Calculated properties

Formula, Space group, System, Theory, Magnetic moment on the Mo atom [μB]
Cu, Fm-3m, "solute Mo on the (111) surface, unreconstructed, with the A step (close-packed, with a square microfacet), on the vicinal (557) surface with terraces 12.4 Å wide, one Mo per 7.6 Å of step, with Mo as an adatom on the terrace, in an fcc hollow", PBEsol, 3.4